Calculated properties

crystal, symmetry, case, experiment, theory, remark, result
Ni2GeSi, Pmn21, -, -, WC, doubtful, D(E) averaged from about 0.2 eV below to about 0.2 eV above EF 0.316 states/eV per atom
CdCl2, -, "sheet, +2% biaxial strain in its plane", -, r2SCAN, -, strain energy per atom 3.182 meV per atom; avg. in-plane σ2D (tension > 0) 0.809 N/m
In2GaAlO6, Cm, -, -, MACE-MPA-0 (machine-learned potential), -, bulk elastic modulus 101 GPa
SbNbS4, P-6m2, -, -, PBE+D3(BJ), -, cell length a 3.420 angstrom; unit-cell edge length c 11.98 angstrom; ρ_calc 4.691 g cm⁻³; mean nearest-neighbour distance 2.562 angstrom; minimum distance from Nb to its nearest neighbors 2.495 angstrom; longest Nb bond length in the first coordination shell 2.495 angstrom
tetragonal BaNi2As2, I4/mmm, -, -, r2SCAN, -, N(EF) 0.724 states/eV per atom
MgCrAs, Pnma, -, -, PBE, -, mean atomic volume 17 Å³/atom
AlB7N8, Cm, +1% biaxial strain in the (001) plane, -, PBE, -, strain energy per atom 3.182 meV per atom; mean in-plane stress σ∥ (positive = tensile) 8.117 GPa
β-quartz GeO2, -, -, "GeO2 (rutile, P42/mnm): band gap 4.68 eV", PBE0, -, calculated Eg^dir 5.508 eV